First-principles data

| Crystal | Space group | Case | Functional | Net magnetic moment [μB/atom] |
|---|---|---|---|---|
| Cr1 F4 Na2 (0 1 0) | P21/c | 9.4-Å-thick slab | HSE06 | 0.6 |